Calculated properties

Calculations on C24H15F6O8PSe8 in P-1, No. 2 with rVV10 yield a K0 of 19 GPa.